{"compound": "Ca substituting for Al at the (01-12) twin boundary in corundum Al2O3", "system": "charge state q = -1, one solute per 0.98 nm² of boundary", "method": "r2SCAN", "remark": "not checked against measurements; no finite-size charge correction", "segregation energy at the most stable site, relative to a substitutional site in bulk Al2O3 (negative = favorable segregation) [eV]": -1.17}